Calculated properties

- Si: silicon with 1 Al and 1 F added, in charge state +1, structure a33fa4: DFT (r2SCAN) relative energy (starting structure = 0) -0.40 eV